DFT results

CaCu5-type LaCu₅
functional: RPBE + Boltzmann transport
remark: the same calculation in r2SCAN missed its lab check
electron mean free path at 295 K, as ρλ over the phonon-limited resistivity (along a): 4.16 nm
electron mean free path at 295 K, as ρλ over the phonon-limited resistivity (along c): 4.75 nm
current-weighted electron mean free path at 295 K (along a): 4.99 nm
current-weighted electron mean free path at 295 K (along c): 5.20 nm

LaOs2Si2 (space group I4/mmm)
functional: r2SCAN + Boltzmann transport
remark: this method missed its lab check
electron mean free path at 295 K, as ρλ over the phonon-limited resistivity (along a): 8.46 nm
electron mean free path at 295 K, as ρλ over the phonon-limited resistivity (along c): 8.92 nm
current-weighted electron mean free path at 295 K (along a): 9.03 nm
current-weighted electron mean free path at 295 K (along c): 9.40 nm

CaPd2P2 (space group I4/mmm)
functional: PBEsol + Boltzmann transport
remark: the same calculation in r2SCAN missed its lab check
electron mean free path at 295 K, as ρλ over the phonon-limited resistivity (along a): 5.91 nm
electron mean free path at 295 K, as ρλ over the phonon-limited resistivity (along c): 9.10 nm
current-weighted electron mean free path at 295 K (along a): 7.24 nm
current-weighted electron mean free path at 295 K (along c): 9.73 nm

hcp Mg (space group P63/mmc)
functional: r2SCAN + Boltzmann transport
electron mean free path at 295 K, as ρλ over the phonon-limited resistivity (along a): 25.4 nm
electron mean free path at 295 K, as ρλ over the phonon-limited resistivity (along c): 26.9 nm
current-weighted electron mean free path at 295 K (along a): 27.0 nm
current-weighted electron mean free path at 295 K (along c): 28.4 nm

hexagonal close-packed Pb
functional: PBEsol + Boltzmann transport
remark: the phonons aren't converged; the lattice has imaginary phonons at 295 K in one or more functionals; the mean free path is too short for Boltzmann transport to be reliable
electron mean free path at 295 K, as ρλ over the phonon-limited resistivity (along a): 5.66 nm
electron mean free path at 295 K, as ρλ over the phonon-limited resistivity (along c): 5.79 nm
current-weighted electron mean free path at 295 K (along a): 6.22 nm
current-weighted electron mean free path at 295 K (along c): 6.76 nm

ordered Mg₀.₅Cd₀.₅Ag (space group Fm3̄m, no. 225)
functional: r2SCAN + Boltzmann transport
remark: this method missed its lab check
electron mean free path at 295 K, as ρλ over the phonon-limited resistivity: 21.3 nm
current-weighted electron mean free path at 295 K: 22.3 nm

Heusler MgNi₂In (space group Fm3̄m, no. 225)
functional: r2SCAN + Boltzmann transport
remark: this method missed its lab check
electron mean free path at 295 K, as ρλ over the phonon-limited resistivity: 11.9 nm
current-weighted electron mean free path at 295 K: 15.9 nm

HfRh₃ (space group Pm3̄m, no. 221)
functional: RPBE + Boltzmann transport
remark: the same calculation in r2SCAN missed its lab check
electron mean free path at 295 K, as ρλ over the phonon-limited resistivity: 5.56 nm
current-weighted electron mean free path at 295 K: 6.89 nm

SrNi₂Ge (space group P6₃/mmc, no. 194)
functional: PBEsol + Boltzmann transport
remark: the same calculation in r2SCAN missed its lab check
electron mean free path at 295 K, as ρλ over the phonon-limited resistivity (along a): 9.65 nm
electron mean free path at 295 K, as ρλ over the phonon-limited resistivity (along c): 7.62 nm
current-weighted electron mean free path at 295 K (along a): 9.85 nm
current-weighted electron mean free path at 295 K (along c): 9.92 nm

cubic Laves phase Al₂Sc
functional: PBEsol + Boltzmann transport
remark: the same calculation in r2SCAN missed its lab check
electron mean free path at 295 K, as ρλ over the phonon-limited resistivity: 7.50 nm
current-weighted electron mean free path at 295 K: 8.38 nm

B19 MoIr (space group Pmma)
functional: PBEsol + Boltzmann transport
remark: the same calculation in r2SCAN missed its lab check
electron mean free path at 295 K, as ρλ over the phonon-limited resistivity (along a): 6.55 nm
electron mean free path at 295 K, as ρλ over the phonon-limited resistivity (along b): 6.21 nm
electron mean free path at 295 K, as ρλ over the phonon-limited resistivity (along c): 8.05 nm
current-weighted electron mean free path at 295 K (along a): 7.95 nm
current-weighted electron mean free path at 295 K (along b): 7.38 nm
current-weighted electron mean free path at 295 K (along c): 8.72 nm

CsCl-type PdAl
functional: r2SCAN + SOC + Boltzmann transport
remark: the same calculation in r2SCAN missed its lab check
electron mean free path at 295 K, as ρλ over the phonon-limited resistivity: 10.9 nm
current-weighted electron mean free path at 295 K: 14.4 nm

YRu₂Si₂ (space group I4/mmm, no. 139)
functional: r2SCAN + SOC + Boltzmann transport
remark: the same calculation in r2SCAN missed its lab check
electron mean free path at 295 K, as ρλ over the phonon-limited resistivity (along a): 8.70 nm
electron mean free path at 295 K, as ρλ over the phonon-limited resistivity (along c): 8.92 nm
current-weighted electron mean free path at 295 K (along a): 9.16 nm
current-weighted electron mean free path at 295 K (along c): 9.36 nm

L12 TiRh₃
functional: r2SCAN + Boltzmann transport
remark: this method missed its lab check
electron mean free path at 295 K, as ρλ over the phonon-limited resistivity: 5.96 nm
current-weighted electron mean free path at 295 K: 7.22 nm

D022 Al₃Hf (space group I4/mmm, no. 139), D0₂₂ phase
functional: RPBE + Boltzmann transport
remark: the same calculation in r2SCAN missed its lab check
electron mean free path at 295 K, as ρλ over the phonon-limited resistivity (along a): 14.7 nm
electron mean free path at 295 K, as ρλ over the phonon-limited resistivity (along c): 14.7 nm
current-weighted electron mean free path at 295 K (along a): 15.8 nm
current-weighted electron mean free path at 295 K (along c): 15.3 nm

CrB-type WB
functional: r2SCAN + SOC + Boltzmann transport
remark: the same calculation in r2SCAN missed its lab check
electron mean free path at 295 K, as ρλ over the phonon-limited resistivity (along a): 5.00 nm
electron mean free path at 295 K, as ρλ over the phonon-limited resistivity (along b): 5.80 nm
electron mean free path at 295 K, as ρλ over the phonon-limited resistivity (along c): 4.68 nm
current-weighted electron mean free path at 295 K (along a): 5.55 nm
current-weighted electron mean free path at 295 K (along b): 6.52 nm
current-weighted electron mean free path at 295 K (along c): 5.51 nm